Simulation summary

DD-PBE0 on HSE06 geometries predicts that Nb on Hf's site next to a vacancy of O in monoclinic HfO2 [P21/c] (charge -2, spin 1/2, on the O site with 4 Hf at a mean 2.20 Å, about C1 symmetry, nucleus: Hf with 7 O at 2.04 to 2.28 Å, 3.45 Å from the atom with the most spin) (remark: hardly checked against measurements for such a metal; the isotropic part lacks core polarization) has an isotropic hyperfine coupling constant of ¹⁷⁷Hf of 15.3 MHz and a ¹⁷⁷Hf dipolar HFC A_dip (A∥ = A_iso + 2A_dip) of 0.40 MHz.